DFT results

1. rock-salt NbC [Fm-3m], Ta substituting for Nb, 1 in 16: DFT (r2SCAN) a-axis lattice constant 4.480 Å, average of the 6 shortest interatomic distances from the doping site 2.226 Å, relative change in mean atomic volume -0.047 %